Within DFT-r2SCAN, Pt2NiTh in Pnma is found to have a calculated band-gap energy of 0.00 eV.
Within DFT-r2SCAN, RhGe2Se6 in P-31m is found to have a cell volume per atom of 22.0 A^3/atom.
When GaInO3 (C2/m) is measured, the band gap is 3.3 eV (β-Ga2O3 type, approximate). monoclinic GaInO3 in C2/m was studied in DFT-HSE06, where its calculated band-gap energy equals 3.44 eV.
MnNi6O7 in R-3 was studied in r²SCAN+U, where its calculated band-gap energy equals 2.63 eV.